Q: What does HSE06 give for O9 Pb3 Ti1 Zr2 (space group #6)?
A: The calculated direct band gap is 4.137 eV.

Task: estimate the PBE result for Hf1 O8 Ti3 (space group #65) ((100) in-plane biaxial strain of +3%).
Answer: calculated direct band gap 2.008 eV